formula & space group & system & theory & remark & surface energy [J/m2] \\
\hline
Sc$_3$CoAg$_2$(010) & Cmmm & thickness t = 20.5 Å & HSE12s & doubtful: it includes the strain energy of another functional's geometry & 1.5 \\
Mg3AuZn2 & P4/mmm & (110) surface, 7.0 Å film & DFT (PBEsol) & doubtful: the cells may differ in a second way, such as a distortion that only some of them made, so their differences needn't come from the stated change & 0.9 \\
Pd$_6$CuAl$_2$(001) & Fmmm & thickness t = 6.1 Å & HSE06 hybrid DFT & doubtful: it includes the strain energy of another functional's geometry & 1.6 \\
AuGaSe$_2$(101) & I$\bar{4}$2m & thickness t = 15.4 Å & HSE06 hybrid DFT & - & 0.2 \\
Mn4FeNi5 & P4/mmm & (101) surface, 10.7 Å film & r2SCAN meta-GGA & - & 2.2 \\
PdAg$_2$(001) & Pnma & thickness t = 9.1 Å & DFT (PBEsol) & - & 1.3 \\
Zr$_3$Al$_2$(100) & P4$_2$/mnm & thickness t = 7.6 Å & HSE06 hybrid DFT & doubtful: it includes the strain energy of another functional's geometry & 2.1 \\
(100) ErRu2Si2 surface & I4/mmm & 8.3 Å film & CHGNet 0.3.0 (machine-learned potential) & - & 1.1 \\